Calculated properties

Si-Si scission by HF(aq) (Si model cluster: SiH<sub>2</sub>(OH)-SiH<sub>3</sub>), 3 added explicit waters, c(etchant) = 1 mol/L, associative path instead of the lowest path located by r²SCAN-D4/SMD//B3LYP-D4 (remark: this method missed its lab check) -> activation free energy at 25 °C (largest rise from the reactants or any earlier minimum) 84.3 kJ mol⁻¹
cobalt disilicide (Fm-3m, cubic), vacancy-mediated migration of Sn, occupying the Si lattice site, associated with a missing Si atom by RPBE on r²SCAN geometries (remark: not checked against measurements; a structure wasn't relaxed in its final electronic state; the host rearranges differently round the pair and the lone vacancy) -> solute–vacancy binding energy (positive = attractive) 0.22 eV
an N vacancy near the interface of Si3N4 on the polar faces of GaN, 3.9 Å into the GaN from interface 1, the Ga face, (0001), of GaN against Si3N4, at a site bonded to 4 Ga by r²SCAN (remark: one site in one model; the same calculation in HSE06 missed its lab check) -> effective correlation energy U for defect charge q = +2 -0.03 eV, effective correlation energy U for defect charge q = +1 2.25 eV, effective correlation energy U for defect charge q = 0 0.35 eV
amorphous InGaZnO4 of low density (4.75 g/cm³), O atom (bonded to 1 In, 1 Ga and 1 Zn; 2.31 Å from the defect) at interstitial H (charge +1; as a hydroxyl; nearest metals Zn at 2.4 Å, Ga at 2.5 Å, Ga at 2.6 Å, In at 2.8 Å and In at 3.0 Å) by r²SCAN (remark: such values missed their lab check; a learned potential made the glass; includes a lasting rearrangement of the glass) -> C_Q (e²qQ/h) of ¹⁷O 5.74 MHz, η<sub>Q</sub> 0.28